- tantalum hemicarbide (P-31m): HSE12s density of states within about 0.2 eV of the Fermi level 0.267 states/eV per atom